First-principles data

CaSnSSe (Pmm2, No. 25) by WC (remark: doubtful) => volume 24.8 Å³ per atom
GdSnN (P4/nmm, No. 129) by HSEsol => volume 22.0 Å³ per atom
Sc$_{2}$Si (I4/mcm, No. 140) by MS0 => volume 20.7 Å³ per atom
RbNaTeCl6 (P312) by PET-MAD-S 1.6 (machine-learned potential) => volume 33.6 Å³ per atom
Mg$_{3}$ZnO$_{4}$ (R$\bar{3}$m, No. 166), uniaxial [0001] strain of -1% by DFT-PBEsol => volume 9.4 Å³ per atom
AuInTe4 (C2/m) by hybrid DFT (HSE06) => volume 30.9 Å³ per atom
TaWS2Se2 (P3m1), +2% biaxial strain in the (0001) plane by HSE06+D3(BJ) => volume 19.3 Å³ per atom
Sc$_{2}$AlGaN$_{4}$ (C2/m, No. 12) by DFT-PBEsol => volume 10.0 Å³ per atom
ScO$_{2}$ (scandium dioxide) (C2/m, No. 12) by optB88-vdW => volume 10.7 Å³ per atom
Ti$_{4}$PtZn (P4/mmm, No. 123) by DFT-PBEsol => volume 15.6 Å³ per atom
PdIn (Pm-3m), -0.8% uniaxial strain along [110] by DFT-PBEsol => volume 17.1 Å³ per atom
YZrIn$_{2}$ (Fm$\bar{3}$m, No. 225) by hybrid DFT (HSE06) => volume 24.0 Å³ per atom
InAlTeS2 (Cm) by rVV10 => volume 27.0 Å³ per atom
RbTaF3 (Pm-3m), -1.5% biaxial strain in the (001) plane by r2SCAN+SOC => volume 15.8 Å³ per atom
Ba$_{2}$N$_{2}$H (C2/c, No. 15), ε$_{biax}$ = +2% in the (001) plane by DFT (r2SCAN) => volume 21.3 Å³ per atom
BaSi$_{6}$N$_{8}$O (Imm2, No. 44) by DFT (r2SCAN) => volume 11.9 Å³ per atom